Calculated properties

Y2Ni5Cu5 (Pmmm)
functional: r2SCAN meta-GGA
hyperbolic bandwidth: 0.00 eV
mean interband ε″ (800–2500 nm): 50